Simulation summary

r2SCAN ΔSCF on r2SCAN+rVV10 geometries run on OH-terminated amorphous SiO₂ (4.1 OH nm⁻²), C atom (in C2H6NSi; bonded to 3 H and N) of the adsorbed product of the step O-SiH(NMe2)2* → O-SiH(NMeCH2)* + HNMe2 (earlier: SiH(NMe2)3 binds at O-H and loses NMe2 as HNMe2), coverage 0.69 per nm² (remark: not checked against measurements; one small patch, and a learned potential made the glass; the surface is metastable, as it has a lower form; the product may have lower forms) finished: core-level C 1s binding-energy shift (relative to C bonded to 3 H and N in gaseous SiH(NMe2)3) = 0.28 eV, initial-state part of the C 1s shift (relative to C bonded to 3 H and N in gaseous SiH(NMe2)3) = 0.88 eV, final-state (screening) part of the C 1s shift (relative to C bonded to 3 H and N in gaseous SiH(NMe2)3) = -0.60 eV